1. tetragonal TiAl (space group #123), random substitution of aluminum by chlorine, concentration 12% on the aluminum sublattice, 5.9 per 100 sites overall, frozen ions, orientationally averaged: LDA + Kubo-Greenwood on PBEsol geometries (remark: many defects may have changed form on relaxing) residual (zero-temperature) resistivity 70.0 micro-ohm cm, specific residual resistivity of the defects ρ_0/c 12 μΩ cm per % of sites
2. cubic Ta (space group #229), random substitution of tantalum by germanium, c = 3.0/100 per lattice site, no phonons, direction-averaged: r2SCAN + Kubo-Greenwood on PBEsol geometries residual (zero-temperature) resistivity 17.0 micro-ohm cm, specific residual resistivity of the defects ρ_0/c 5.7 μΩ cm per % of sites
3. cubic W (space group #229), random substitution of tungsten by rhenium, c = 6.0/100 per lattice site, no phonons, direction-averaged: r2SCAN + Kubo-Greenwood on PBEsol geometries (remark: spin-orbit coupling, which is left out, would probably raise it) residual (zero-temperature) resistivity 3.3 micro-ohm cm, specific residual resistivity of the defects ρ_0/c 0.55 μΩ cm per % of sites
4. non-crystalline Ta₆₀Al₁₅N₂₅, melt-quenched, frozen ions: LDA + Kubo-Greenwood on PBEsol geometries (remark: the same calculation in r2SCAN missed its lab check on glasses; a learned potential made the glass) residual electrical resistivity ρ_res 198 micro-ohm cm
5. orthorhombic NiSi (space group #62), random substitution of silicon by zinc, concentration 24% on the silicon sublattice, 12.0 per 100 sites overall, frozen ions, orientationally averaged: r2SCAN + Kubo-Greenwood on PBEsol geometries (remark: a cell changed shape, which a film might not allow) residual (zero-temperature) resistivity 42.0 micro-ohm cm, specific residual resistivity of the defects ρ_0/c 3.5 μΩ cm per % of sites
6. cubic Al (space group #225), random substitution of aluminum by iridium, c = 2.9/100 per lattice site, no phonons, direction-averaged: LDA + Kubo-Greenwood on PBEsol geometries residual (zero-temperature) resistivity 11.2 micro-ohm cm, specific residual resistivity of the defects ρ_0/c 3.9 μΩ cm per % of sites
7. cubic Rh (space group #225), random substitution of rhodium by rhenium, c = 2.9/100 per lattice site, no phonons, direction-averaged: LDA + Kubo-Greenwood on PBEsol geometries residual (zero-temperature) resistivity 5.0 micro-ohm cm, specific residual resistivity of the defects ρ_0/c 1.7 μΩ cm per % of sites
8. orthorhombic TiSi₂ (space group #70), random substitution of silicon by gallium, concentration 4% on the silicon sublattice, 2.9 per 100 sites overall, frozen ions, orientationally averaged: LDA + Kubo-Greenwood on PBEsol geometries (remark: the extrapolation to zero broadening is over 20% unsure; may be somewhat high, as the method gives the perfect crystal a resistivity too) residual (zero-temperature) resistivity 7.9 micro-ohm cm, specific residual resistivity of the defects ρ_0/c 2.8 μΩ cm per % of sites